{"formula": "Sr2BiNbO6", "sg": "P4/mmm", "xc": "PBE", "ΔH_f [eV atom⁻¹]": -2.3}
{"formula": "L12 PdPt3", "xc": "LDA", "ΔH_f [eV atom⁻¹]": 0.0}
{"formula": "PbSrIr2O6", "sg": "P-6m2", "xc": "BLYP", "remark": "doubtful: it includes the strain energy of another functional's geometry", "ΔH_f [eV atom⁻¹]": -1.3}
{"formula": "ordered W0.75Mo0.25TiSi2", "sg": "Pm", "xc": "LAK", "remark": "doubtful: it includes the strain energy of another functional's geometry", "ΔH_f [eV atom⁻¹]": -0.3}
{"formula": "TiSi3O8", "sg": "C2/m", "xc": "MACE-MPA-0 (machine-learned potential)", "ΔH_f [eV atom⁻¹]": -2.8}
{"formula": "NaAuClBr", "sg": "R3m", "xc": "r2SCAN", "ΔH_f [eV atom⁻¹]": -0.9}
{"formula": "BaZrSi3O9", "sg": "P-6c2", "xc": "MACE-MPA-0 (machine-learned potential)", "ΔH_f [eV atom⁻¹]": -3.2}
{"formula": "AuCu", "sg": "Pm-3m", "measured": "AuCu (AuCu I, P4/mmm): formation enthalpy = -17.9 kJ/mol (298 K)", "xc": "PET-OMAD-S (machine-learned potential)", "ΔH_f [eV atom⁻¹]": 0.0}
{"formula": "WMoSSe3", "sg": "Cm", "xc": "PET-OMat-S+D3(BJ) (machine-learned potential)", "ΔH_f [eV atom⁻¹]": -0.7}
{"formula": "Ba3HfSn2O9", "sg": "Cmmm", "xc": "PBE", "ΔH_f [eV atom⁻¹]": -2.6}
{"formula": "MnPt2Co", "sg": "P3m1", "xc": "r2SCAN", "remark": "not the ground state; doubtful: it includes the strain energy of another functional's geometry", "ΔH_f [eV atom⁻¹]": -0.2}
{"formula": "Ga4PAs2Sb", "sg": "Cm", "xc": "PBE", "ΔH_f [eV atom⁻¹]": -0.3}
{"formula": "Lu5Sn3", "sg": "P6_3/mcm", "xc": "r2SCAN", "ΔH_f [eV atom⁻¹]": -0.8}
{"formula": "Sn5C3Ge2", "sg": "P3m1", "xc": "PBE", "ΔH_f [eV atom⁻¹]": 0.6}
{"formula": "B2NP", "sg": "Pmm2", "xc": "rev-vdW-DF2", "ΔH_f [eV atom⁻¹]": -0.3}
{"formula": "CoNi3W8", "sg": "Pm-3m", "xc": "PBEsol", "ΔH_f [eV atom⁻¹]": 0.8}